Calculated properties

interstitial W in amorphous TaN, geometry-optimized from the largest cavities, site average
functional: RPBE on r²SCAN geometries
remark: the same calculation in r2SCAN missed its lab check; a learned potential made the glass; other atoms move most in some hops; the glass settled further at some sites; some hops end in hardly any well; single hops understate the barrier to diffusion
activation energy of the lowest-barrier elementary jump: 1.83 eV
E_sol at the TS of the minimum-barrier hop (vs. bulk W): 3.18 eV

clean m-ZrO2(-111), surface Zr atom (bonded to 8 O; 4.6 Å below the adsorbate-free surface's top heavy atom; one of 2 alike) beside reacted F2 (split into 2 × F (on Zr)), adsorbed at a surface density of 0.75 × 10¹⁴ per cm²
functional: PBEsol ΔSCF on r²SCAN+rVV10 geometries
remark: its lab check passed, but had no case like this; its calibration, in a metal, may not carry over; other products may be lower; less sure for a transition metal in a compound
EB(Zr 3d5/2) (adsorbate-free surface E_vac = 0, calibrated to one experimental line): 186.31 eV

Si(001)(2×1)-H, band of the Si-H stretch of SiH bonded to B and two Si (one mode per cell) at the reacting site after the step BH3(g) + H* → BH2* + H2(g) (at a surface Si atom), cell covering 2.4 square nanometres
functional: DFT-PBEsol
remark: the product may have lower forms
ν̃_harm: 2048 cm⁻¹

uncovered (111) face of copper, surface Cu atom (bonded to H and 9 Cu; 0.1 Å above the adsorbate-free surface's top heavy atom; one of 3 alike) beside the adsorbed product of the step aniline → NHPh* + H* (aniline dissociates at a bond to H), adsorbed at a surface density of 1.14 × 10¹⁴ per cm²
functional: RPBE ΔSCF on r²SCAN+rVV10 geometries
remark: its lab check passed, but had no case like this; the product may have lower forms
binding energy Eb of the copper 2p3/2 level with respect to the Fermi energy after calibration to one experimental line: 932.73 eV
Cu 2p3/2 relative binding energy (substrate line set to zero): -0.08 eV

amorphous gallium-zinc oxide (1:5 Ga:Zn), H atom (neighbours Zn at 1.67 Å (which has 3 O), Zn at 1.78 Å (4 O); nearest O at 2.46 and 2.71 Å) at interstitial H (charge 0; as H on metal; nearest metals Zn at 1.7 Å, Zn at 1.8 Å, Zn at 3.1 Å, Zn at 3.3 Å and Ga at 3.3 Å)
functional: LAK on r²SCAN geometries
remark: a learned potential made the glass; the structure isn't a minimum in HSE06; this form is never the stable one in HSE06
site-projected s spin magnetisation (PAW sphere): 0.072 electrons

unimolecular decomposition of isolated Te(CF3)⁺ to CF3 and Te⁺
functional: ωB97M-V//ωB97X-D3(BJ)
remark: not checked against measurements
ΔE of dissociation at 0 K: 1.93 eV

(0001) surface of β-Si3N4 covered by 6.0 NH2 and 6.0 NH per nm², reaction Hf-N-H* + Ti(NMe2)4 → Hf-N-Ti(NMe2)3* + HNMe2 (next cycle's ligand exchange; following N-H* + HfCl4 → N-HfCl3* + HCl and then N-HfCl3* + NH3 → N-HfCl2(NH2)* + HCl and then N-HfCl2(NH2)* + NH3 → N-HfCl(NH2)2* + HCl and then N-HfCl(NH2)2* + NH3 → N-Hf(NH2)3* + HCl; the grafted Hf is bonded to one N and two NH2 of the surface), cell cross-section 1.50 nm² parallel to the surface
functional: r²SCAN+rVV10
remark: not checked against measurements
adsorption energy before reaction (negative if bound): -0.83 eV
E(separated products) − E(separated reactants): -0.41 eV
best-site reaction energy including product desorption, from separated reactants to separated products (best of the sites found): -0.74 eV
E(adsorbed products) − E(separated reactants), before desorption: -0.91 eV
ΔE_des of the gaseous product: 0.50 eV

a (111) superlattice of perovskite SrTiO3 and BaZrO3, 3 and 1 cation planes in turn, stress-free
functional: DFT-PBEsol
remark: not checked against measurements
excess energy over a mechanical mixture of 0.75 perovskite SrTiO3 and 0.25 perovskite BaZrO3: 106.6 meV per formula unit

gas-phase reaction TeCl(SH) → TeCl + SH
functional: r²SCAN-D4//PBE0-D3(BJ)
remark: not checked against measurements; spin-orbit coupling is treated only roughly
bond strength as the dissociation enthalpy at T = 298 K: 221.0 kJ mol⁻¹

amorphous SiO2 with 4.1 OH/nm², band of the antisymmetric C-H stretch of CH3 bonded to N (the lower in wavenumber of 2 such; 4 modes per cell) at the reacting site before the step O-H* + O-Hf(C5H5)(NMe2)2* → (O)2Hf(C5H5)(NMe2)* + HNMe2 (earlier: HfCp(NMe2)3 binds at O-H and loses NMe2 as HNMe2), cell covering 1.5 square nanometres
functional: r²SCAN+rVV10
remark: such values missed their lab check in r2SCAN+rVV10; one small patch, and a learned potential made the glass
minimum harmonic wavenumber among the band's modes: 3006 cm⁻¹
upper end of the band's harmonic frequency range: 3014 cm⁻¹

gaseous GeBr2I2, name: dibromodiiodogermane
functional: ωB97M-V//ωB97X-D3(BJ)
ΔE_relax (cation, neutral geometry → cation geometry): -0.57 eV
negative-ion energy change on relaxing from the neutral's geometry: -0.92 eV

Cl_S defect in a free-standing 1T-SnS2 monolayer
functional: dielectric-dependent range-separated hybrid r²SCAN
stable charge state at midgap Fermi level: 1 e
most positive thermodynamically stable charge: 1 e
most negative stable charge state: -1 e

gas-phase dissociative ionization e⁻ + ZnH(tBu) → Zn(tBu)⁺ + H + 2 e⁻
functional: CCSD(T)//ωB97X-D3(BJ)
remark: not checked against measurements
0 K thermochemical limit for the reaction: 9.82 eV

Al adatom on Al3Sc(100) (L12 structure, Al/Sc-terminated), bulk-terminated, minimum-surface-energy termination
functional: DFT-r2SCAN
remark: not checked against measurements
effective formation energy (stoichiometric bulk reference, 300 °C): 1.32 eV

gas-phase reaction MoOCl4 + B(OH)(OSiH3)2 → Mo(OB(OSiH3)2)(OH)Cl4, second reactant: a molecular model of boron's hydroxyl; surface modeled: silica
functional: PW6B95-D3(BJ)//ωB97X-D3(BJ) (ωB97X-V for some structures)
remark: not checked against measurements
enthalpy barrier at 298 K with respect to the free reactants on the singlet potential energy surface: 112.3 kJ mol⁻¹

the reaction Ru(dmbd)* → Ru(CH3C(CH)C(CH2)CH3)* + H* on Ru(10-11), dmbd: 2,3-dimethylbutadiene
functional: harmonic transition-state theory on r²SCAN+rVV10//rev-vdW-DF2
remark: the same calculation in rev-vdW-DF2 missed its lab check on barriers
200 °C forward rate constant, log10(k/s⁻¹): 9.1
300 °C forward rate constant, log10(k/s⁻¹): 9.7
400 °C forward rate constant, log10(k/s⁻¹): 10.2
log10 of the reverse reaction rate per site in s⁻¹ at unit coverages and 300 °C: 4.7

Si–O bond cleavage in SiF3-OSiF3 (a cluster model of SiO2) by HF in aqueous solution, explicit solvation by 3 further H2O, 1 mol dm⁻³ etchant, by an associative mechanism
functional: ωB97M-V/SMD//B3LYP-D4
remark: this method missed its lab check; no saddle was found, so a constrained structure stands in for it
E_elec of the Si–O cleavage/H-transfer transition state TS3 relative to the sum of the isolated reactant energies: -57.0 kJ mol⁻¹

amorphous indium-zinc oxide (1:1 In:Zn), In atom (bonded to 5 O and 1 H; to 6 O without the defect; 2.15 Å from the defect) at an O vacancy holding two H (charge +2; as one H on metal and a hydroxyl; the missing O was bonded to 3 In and 1 Zn; nearest metals Zn at 1.9 Å, In at 2.2 Å, In at 2.2 Å, In at 2.7 Å and Zn at 3.3 Å)
functional: DFT-r2SCAN
remark: not checked against measurements; a learned potential made the glass; the structure isn't a minimum in HSE06; without the cell's charged background, about 0.2 eV higher per unit of positive charge; with the core hole its sign may differ
In 1s XPS binding energy shift (initial-state approximation) referenced to the mean of all In sites in the defect-free film: 0.41 eV
ΔEB(In 1s, initial state) with respect to the same site in the defect-free cell: 0.37 eV

alpha-aluminum(III) oxide [R-3c, no. 167], substitutional As on the O site, lowest-energy configuration for each charge state
functional: DD-r²SCAN
remark: not checked against measurements
relaxation volume in charge state 0: 19.3 Å^3

CH3C(O)2CHC(CH3)O* → CH3C(CH)O* + CH3C(O)O* on Co(0001)
functional: r²SCAN+rVV10//rev-vdW-DF2
remark: not checked against measurements
reaction energy for separately adsorbed reactants and products: -0.22 eV

ZnO (zinc monoxide), Zn vacancy adjacent to H at an interstitial site, charge -1, atom: Zn with 4 O at 1.90 to 2.04 Å, 3.1 Å from the defect
functional: DFT-r2SCAN
ground-state Bader charge of Zn: 1.27 e
Bader charge difference Δq of Zn (defective minus pristine crystal): 0.00 e

ZnInGaO4 [R3m], Al on Zn's site, ordered model, charge +1, no free-carrier scattering, 1e20 defects/cm³, averaged over directions
functional: HSE06 (partly with r²SCAN force constants) + T-matrix and Boltzmann transport
remark: the same calculation in r2SCAN missed its lab check on dopants that give free carriers; the defect's scattering is probably a little low; the real, disordered material conducts heat much less well
LTC at 300 K with the defect modelled solely by changes in interatomic force constants: 23.7 W/(m K)

hexagonal lanthanum sesquioxide [P-3m1, no. 164], substitutional Zn on the La site, net spin moment: 0 μB for charge -1, 1 μB for charge -2
functional: DFT-HSE06
remark: one charge is never the lowest (negative U); one vibration describes it poorly; the host also self-traps holes; such values missed their lab check
0 K emission peak width (FWHM) for capture of a VBM hole by the -2 charge state: 0.45 eV

vacancy-compensated Ga-doped Pca2₁ ZrO2, Ga on 6.25% of cation sites and vacancies on 1.56% of O sites, (001) film, in-plane biaxial strain -3%, a single quasi-random Zr30Ga2O63 configuration
functional: r²SCAN+rVV10
average volume per cation: 32.36 Å^3
d_polar, anion average, referenced to fluorite sites: 0.260 Å
in-plane film stress, averaged over the two in-plane directions (tensile > 0): -14.2 GPa